Simulation summary

Q: What does HSE06@PBE give for Ba4ZrSnO8 (C2/m)?
A: The theoretical electronic band gap is 5.08 eV.

Task: estimate the GFN1-xTB (tight binding) result for WNbSe4 (P-3m1) (remark: without LO-TO splitting).
Answer: top zone-centre optical mode 303 cm-1